Simulation summary

| Compound | Space group | System | Method | Remark | Result |
|---|---|---|---|---|---|
| Sc2W2BC2 | P1, #1 | -1.6% biaxial strain in the (001) plane | HSE03 | - | DOS within ~0.4 eV of E_F 0.344 states/eV per atom |
| TaNbRu4 | P-3m1 | on the lattice of TaNbCo4 | HISS | - | DOS within ~0.4 eV of E_F 0.627 states/eV per atom |
| Sc4CSeS2 | Imma, #74 | Imma order with 46% unlike pairs | DFT (r2SCAN) | - | DOS within ~0.4 eV of E_F 0.322 states/eV per atom; configurational energy (Cmmm ordering taken as zero) 61.26 meV per atom |
| V2Fe3Co | P6_3/mmc, #194 | - | DFT (PBEsol) | - | DOS within ~0.4 eV of E_F 1.392 states/eV per atom; spin polarization near E_F 9.39 %; largest local magnetic moment (spin contribution) 0.862 Bohr magnetons |
| Ca4Ir2RhPtN4 | Fmmm, #69 | - | TPSS | - | DOS within ~0.4 eV of E_F 0.344 states/eV per atom |
| Sr2PtAuGa12 | I4/mmm, #139 | - | HISS | - | DOS within ~0.4 eV of E_F 0.217 states/eV per atom |
| Ni3Cu6Sn2Bi | P3m1, #156 | - | hybrid DFT (HSE06) | - | DOS within ~0.4 eV of E_F 0.264 states/eV per atom |
| V2CrCo9 | P4/mmm, #123 | - | DFT (r2SCAN) | - | DOS within ~0.4 eV of E_F 0.934 states/eV per atom; Voigt–Reuss–Hill shear modulus 173.3 GPa; polycrystalline Young's modulus (Hill) 431.3 GPa; C11 443.5 GPa; C12 200.9 GPa; C13 200.6 GPa |
| La3MnFeSb3O14 | R-3m, #166 | - | MS-PBEl | - | DOS within ~0.4 eV of E_F 0.168 states/eV per atom; spin polarization near E_F -53.08 %; largest local magnetic moment (spin contribution) 4.523 Bohr magnetons |
| PdSiTe | Pca2_1, #29 | - | DFT (PBEsol) | doubtful: the average over energy may be far from the value at the Fermi level itself, and can even change the other way | DOS within ~0.4 eV of E_F 0.204 states/eV per atom |
| D022-ordered CrNi3 | - | - | DFT (PBEsol) | - | DOS within ~0.4 eV of E_F 1.206 states/eV per atom; largest local magnetic moment (spin contribution) 1.453 Bohr magnetons; magneto-crystalline anisotropy energy per atom (positive values indicate an easy axis) -0.035 meV per atom; magnetocrystalline anisotropy energy density (positive for an easy axis) -0.535 MJ/m³; μ_orb of the most magnetic element 0.007 Bohr magnetons |
| SnGeC4 | P3m1 | - | DFT (r2SCAN) | - | DOS within ~0.4 eV of E_F 0.215 states/eV per atom |